HSE06 gives FrMoF4 in P4/mbm a calculated Eg^dir of 3.68 eV.
HSE06 gives triclinic YbGe2VO7 in #1 a calculated Eg^dir of 2.52 eV.